Calculated properties

orthorhombic CaGe [Cmcm], (001) surface, t_film = 3.9 Å by PBE => electron work function 2.87 eV